DFT results

## Pb2SeTe in #166, -0.5% (0001) biaxial strain
GFN1-xTB (tight binding) results
strain energy Es: 0.338 meV atom⁻¹
average in-plane normal stress (+ tensile, − compressive): -0.411 GPa

## Ga2SeS in #187, +2% strain along the [1-100] axis, no transverse cell relaxation
PET-OMAD-S+D3(BJ) (machine-learned potential) results
strain energy Es: 2.791 meV atom⁻¹
uniaxial tensile stress (negative in compression): 2.007 GPa

## MoHfN2 in #164, under biaxial strain of +1.6% in the (10-10) plane, other dimensions fixed
PET-OMat-S (machine-learned potential) results
strain energy Es: 12.60 meV atom⁻¹
average in-plane normal stress (+ tensile, − compressive): 10.84 GPa

## Sc2In3GaN6 in Cm, +2.4% biaxial strain in the (001) plane, other dimensions held
PET-MAD-S 1.6 (machine-learned potential) results
strain energy Es: 17.93 meV atom⁻¹
average in-plane normal stress (+ tensile, − compressive): 9.608 GPa

## Au2In6Sn in P-3m1, +2.4% biaxial strain in the (0001) plane
SevenNet-0 (machine-learned potential) results
strain energy Es: 2.706 meV atom⁻¹
average in-plane normal stress (+ tensile, − compressive): 0.690 GPa

## CaCl2, freestanding sheet, uniaxial strain of -3% in the sheet plane, transverse to the shortest primitive vector
LDA results
strain energy Es: 3.248 meV atom⁻¹
uniaxial stress as force per unit width (positive for tension): -0.762 N/m

## Ni2CoSi6 in #164, [0001] axis strained uniaxially by +2.4%
SevenNet-0 (machine-learned potential) results
strain energy Es: 1.691 meV atom⁻¹
uniaxial tensile stress (negative in compression): 1.817 GPa

## NiPt3Si4 in #6, -2% (010) biaxial strain
PET-OMat-S (machine-learned potential) results
strain energy Es: 7.248 meV atom⁻¹
average in-plane normal stress (+ tensile, − compressive): -3.995 GPa

## ZnCdSeTe in #25, +1% (001) biaxial strain
LDA results
strain energy Es: 0.894 meV atom⁻¹
average in-plane normal stress (+ tensile, − compressive): 0.580 GPa

## Ag2PtH2 in #71, [010] axis strained uniaxially by -0.75%
PET-MAD-S 1.6 (machine-learned potential) results
strain energy Es: 0.091 meV atom⁻¹
uniaxial tensile stress (negative in compression): -0.317 GPa

## Pt3Sc2Si2 in #55, +2.25% (010) biaxial strain
PET-OMAD-S (machine-learned potential) results
strain energy Es: 15.56 meV atom⁻¹
average in-plane normal stress (+ tensile, − compressive): 6.700 GPa

## W5S6Se4 in #8, under biaxial strain of -2.4% in the (001) plane, other dimensions fixed
PET-OMat-S+D3(BJ) (machine-learned potential) results
strain energy Es: 12.01 meV atom⁻¹
average in-plane normal stress (+ tensile, − compressive): -4.675 GPa

## SnGe2Si7 in #160, +0.75% (0001) biaxial strain
PET-MAD-S 1.6 (machine-learned potential) results
strain energy Es: 1.234 meV atom⁻¹
average in-plane normal stress (+ tensile, − compressive): 1.215 GPa

## Ti2ZrHfO8 in #6, [010] axis strained uniaxially by +1.5%
PBEsol results
strain energy Es: 1.125 meV atom⁻¹
uniaxial tensile stress (negative in compression): 2.601 GPa

## Zn3Ga in Immm, -1% biaxial strain in the (001) plane
PBE results
remark: doubtful
strain energy Es: 1.339 meV atom⁻¹

## PbCu2O2 in #15, -0.75% (010) biaxial strain
SevenNet-0 (machine-learned potential) results
strain energy Es: 0.444 meV atom⁻¹
average in-plane normal stress (+ tensile, − compressive): -0.615 GPa